We ran DFT (r2SCAN) on Na2Ga2As2O [R3m] and found that its magnetization M is 0.00 μB per atom. When tetragonal LiAuCl2 [P42/mcm] is calculated with rev-vdW-DF2, the magnetization M is 0.00 μB per atom. We ran r2SCAN+rVV10 on orthorhombic MgV2O5 [Cmcm] and found that its magnetization M is 0.00 μB per atom. When Na2CrO3 [C2/m] is calculated with r2SCAN+U, the magnetization M is 0.00 μB per atom. When orthorhombic rubidium ferrite (RbFeO2) [Ima2] is calculated with r2SCAN+U+rVV10, the magnetization M is 0.00 μB per atom. We ran DFT (r2SCAN) on β-Na2S2 [P63/mmc] and found that its magnetization M is 0.00 μB per atom. When orthorhombic LiCuMn3S4 [Pban] is calculated with DFT (PBE), the magnetization M is 0.00 μB per atom. When Tl2CO3 [C2/m] is calculated with DFT (r2SCAN), the magnetization M is 0.00 μB per atom. We ran r2SCAN+rVV10 on Ca2LaBr6 [P21/m] (remark: the magnetic order is undecided) and found that its magnetization M is 0.00 μB per atom. We ran DFT (r2SCAN) on tetragonal LuB2C2 [P4/mbm] and found that its magnetization M is 0.00 μB per atom. We ran r2SCAN+rVV10 on tetragonal WTcO4Cl2 [I4/mmm] and found that its magnetization M is 0.19 μB per atom. We ran r2SCAN+U+rVV10 on orthorhombic V3O5F [Pmn21] (remark: the magnetic order is undecided) and found that its magnetization M is 0.44 μB per atom. When monoclinic lithium molybdate (Li2MoO4) [P21] is calculated with DFT (PBE), the magnetization M is 0.00 μB per atom. We ran r2SCAN+rVV10 on NaHg2InTe4 [I-42m] and found that its magnetization M is 0.00 μB per atom. We ran DFT (r2SCAN) on triclinic Cs2Pa(O2)F5 [P1] and found that its magnetization M is 0.00 μB per atom. When ErScIr4Si4 [Pmma] is calculated with DFT (PBE) (remark: 4f moments left out), the magnetization M is 0.00 μB per atom. When monoclinic CaNiF5 [C2/m] is calculated with r2SCAN+U, the magnetization M is 0.14 μB per atom. When monoclinic WMoCl6 [C2] is calculated with r2SCAN+U, the magnetization M is 0.00 μB per atom. We ran DFT (r2SCAN) on LaB2O4Cl [C2] and found that its magnetization M is 0.00 μB per atom. When orthorhombic BaCu2F7 [Imma] is calculated with DFT (r2SCAN), the magnetization M is 0.01 μB per atom. When BaPbSi2O6 [Cmcm] is calculated with DFT (r2SCAN), the magnetization M is 0.00 μB per atom. We ran DFT (r2SCAN) on tetragonal NaCu2S2 [I4/mmm] and found that its magnetization M is 0.00 μB per atom. We ran DFT (r2SCAN) on tetragonal Ba4ZnTiOs2O12 [P4/mmm] and found that its magnetization M is 0.00 μB per atom. When trigonal PbMg2Se3 [P-3m1] is calculated with r2SCAN+rVV10, the magnetization M is 0.00 μB per atom. When trigonal Mn2Pt3(CN)6 [P-31m] is calculated with DFT (r2SCAN), the magnetization M is 0.00 μB per atom. When orthorhombic LiEuCl3 [Cmcm] is calculated with r2SCAN+rVV10 (remark: the magnetic order is undecided), the magnetization M is 1.40 μB per atom. We ran DFT (r2SCAN) on tetragonal Ra2CeO4 [I4/mmm] and found that its magnetization M is 0.00 μB per atom. We ran DFT (PBE) on Hf5GeC4 [P63/mmc] and found that its magnetization M is 0.00 μB per atom. We ran r2SCAN+U on cubic double perovskite Sr2CrRuO6 and found that its magnetization M is 0.00 μB per atom. We ran r2SCAN+rVV10 on triclinic CuS2Cl6 [P-1] and found that its magnetization M is 0.00 μB per atom. We ran r2SCAN+rVV10 on tetragonal SrRhSi [P4/nmm] and found that its magnetization M is 0.00 μB per atom. We ran DFT (r2SCAN) on Na2S2O8 [P-1] and found that its magnetization M is 0.00 μB per atom.